DFT results

According to PBE+D3(BJ), W3MoS8 (Imm2) has a distance from S to its farthest first-shell neighbor of 2.407 Å. At the DFT (PBE) level, S4 Sn1 W1 (Imma) shows a distance from S to its farthest first-shell neighbor of 2.684 Å. At the PBE+D3(BJ) level, Mo2 S8 Ta1 W1 (Pmm2) (+2.4% uniaxial strain along [100]) shows a distance from S to its farthest first-shell neighbor of 2.447 Å and a ⟨ε⊥⟩ of -0.415 %. At the PBE+D3(BJ) level, Hf3 S4 Se2 (Cm) (+1% biaxial strain in the (010) plane) shows a distance from S to its farthest first-shell neighbor of 2.553 Å and a relative change in the (010) interplanar spacing of -0.229 %. At the DFT (PBE) level, As2 Ge1 S1 Te3 (Imm2) (at 1 GPa) shows a distance from S to its farthest first-shell neighbor of 2.335 Å and a volume change of -2.693 %. According to DFT (PBEsol), S1 Se2 Sn5 Te2 (Imm2) (+1% biaxial strain in the (100) plane) has a distance from S to its farthest first-shell neighbor of 3.085 Å and a relative change in the (100) interplanar spacing of -0.778 %. According to DFT (PBEsol), BiS2 (C2/m) (-1.6% uniaxial strain along [100]) has a distance from S to its farthest first-shell neighbor of 2.810 Å and a ⟨ε⊥⟩ of 0.619 %. According to PBE+D3(BJ), Mo3 S6 Se2 Ta1 (Pm) (-1% biaxial strain in the (001) plane) has a distance from S to its farthest first-shell neighbor of 2.427 Å and a relative change in the (001) interplanar spacing of 0.366 %. At the rev-vdW-DF2 level, Mo4 S1 Te7 (Cm) (-1.5% biaxial strain in the (001) plane) shows a distance from S to its farthest first-shell neighbor of 2.442 Å and a relative change in the (001) interplanar spacing of 0.557 %. According to DFT (PBE), KCuZrS3 (Cmcm) (-1% biaxial strain in the (100) plane) has a distance from S to its farthest first-shell neighbor of 2.601 Å and a relative change in the (100) interplanar spacing of 0.304 %. At the r²SCAN+D3(BJ) level, Ga8 S3 Se5 (Cm) (-2.4% biaxial strain in the (100) plane) shows a distance from S to its farthest first-shell neighbor of 2.325 Å and a relative change in the (100) interplanar spacing of 1.401 %. According to PBE+D3(BJ), MoSTe (Cm) (+1.5% uniaxial strain along [001]) has a distance from S to its farthest first-shell neighbor of 2.425 Å and a ⟨ε⊥⟩ of -0.413 %.